Calculated properties

When Mg2Te2O7 (Cm) is calculated with HSE06 hybrid DFT, the theoretical Eg (direct) is 4.72 eV, the theoretical SOC-corrected band gap is 4.49 eV and the theoretical min. direct gap (incl. SOC) is 4.72 eV.

We ran r2SCAN+U shifted to the HSE06 gap on MgMnFeO4 (P4122) and found that its refractive index at 589 nm (E ⊥ c) is 2.31 and its index of refraction along c at a wavelength of 589 nm is 2.24.

When tetragonal Yb2Fe3Si5 (No. 128) is calculated with r2SCAN meta-GGA, the Yb 5d PDOS per atom integrated over occupied states is 2.4, the centre of gravity of the occupied Yb 5d states with respect to the Fermi energy is -3.95 eV, the Yb 4f PDOS per atom integrated over occupied states is 13.6, the centre of gravity of the occupied Yb 4f states with respect to the Fermi energy is -0.41 eV, the Fe 3d PDOS per atom integrated over occupied states is 7.0 and the centre of gravity of the occupied Fe 3d states with respect to the Fermi energy is -2.14 eV.

When tetragonal LaNiRhGaSb (No. 129) is calculated with r2SCAN meta-GGA (remark: metallic, and in good metals electrons carry most of the heat), the Pugh ratio (K/G) is 2.32, the speed of sound (longitudinal) is 4.69 km/s, the transverse acoustic velocity is 2.45 km/s, the average sound velocity is 2.74 km/s, the TD is 305 K and the κ_min is 0.74 W/m·K.

When monoclinic Ni2TeSe (No. 8) is calculated with r2SCAN meta-GGA, the orbital-resolved DOS at EF for Ni 3d (eV⁻¹ per Ni atom) is 0.65, the orbital-resolved DOS at EF for Te 5s (eV⁻¹ per Te atom) is 0.021, the orbital-resolved DOS at EF for Te 5p (eV⁻¹ per Te atom) is 0.53 and the orbital-resolved DOS at EF for Se 4p (eV⁻¹ per Se atom) is 0.45.

We ran r2SCAN meta-GGA on tetragonal CaRhPtSi2 (No. 119) and found that its reflectivity at 450 nm is 39 %, its reflectivity at 550 nm is 49 %, its reflectivity at 633 nm is 59 % and its reflectivity at 650 nm is 60 %.

We ran r2SCAN+rVV10 on trigonal InSb3F18 (No. 165) and found that its Pugh ratio (K/G) is 1.51, its speed of sound (longitudinal) is 3.10 km/s, its transverse acoustic velocity is 1.84 km/s, its average sound velocity is 2.03 km/s, its TD is 255 K and its κ_min is 0.67 W/m·K.

We ran r2SCAN meta-GGA on orthorhombic ErPt2Si (No. 62) and found that its density of states at the Fermi level is 0.35 per eV per atom.

When trigonal TlGeIrO6 (No. 163) is calculated with r2SCAN meta-GGA, the conduction-band effective mass parallel to the ab plane is 0.75 mₑ and the electron effective mass along c is 12 mₑ.

When hexagonal Y3GeN2 (No. 194) is calculated with r2SCAN meta-GGA, the unscreened intraband plasma energy is 3.41 eV, the minimum unscreened ħω_p over polarizations is 1.32 eV, the first (lowest) plasmon energy is 13.22 eV, the negative of the ratio of the real to the imaginary part of the permittivity at 633 nm is 0.22, the fraction of incident sunlight absorbed by an opaque specimen is 49 % and the fraction of daylight transmitted by a 10-nm-thick film is 44 %.

When monoclinic Mg5Ag (No. 8) is calculated with r2SCAN meta-GGA, the orbital-resolved DOS at EF for Ag 4d (eV⁻¹ per Ag atom) is 0.023.

When tetragonal Ba3LaB24 (No. 123) is calculated with r2SCAN meta-GGA, the shear modulus is 141 GPa, the elastic modulus (E) is 326 GPa, the Poisson ratio is 0.16, the crystal density is 4.43 g/cm3, the bulk modulus (K) is 159 GPa and the universal elastic anisotropy (AU) is 0.41.

We ran r2SCAN meta-GGA on tetragonal BaCaRu2Si2 (No. 99) and found that its mean Bader effective charge QB of Ba is 1.11 e, its mean Bader effective charge QB of Ca is 1.30 e, its mean Bader effective charge QB of Ru is -1.04 e and its mean Bader effective charge QB of Si is -0.16 e.

We ran r2SCAN+rVV10 on rhombohedral K2PbGeBr6 (No. 146) and found that its mh (∥ ab) is 0.27 mₑ and its m*h,∥c is 0.31 mₑ.

When hexagonal LaAuCd (No. 189) is calculated with r2SCAN meta-GGA, the La 5d PDOS per atom integrated over occupied states is 2.5, the centre of gravity of the occupied La 5d states with respect to the Fermi energy is -2.18 eV, the La 4f PDOS per atom integrated over occupied states is 0.2, the centre of gravity of the occupied La 4f states with respect to the Fermi energy is -1.73 eV, the Au 5d PDOS per atom integrated over occupied states is 9.6 and the centre of gravity of the occupied Au 5d states with respect to the Fermi energy is -4.94 eV.

We ran r2SCAN+rVV10 on tetragonal CoIn2Se4 (No. 121) and found that its convex hull distance ΔE_hull is 0.0 meV per atom, its cohesive energy of the solid is 3.58 eV per atom and its crystal density is 5.37 g/cm3.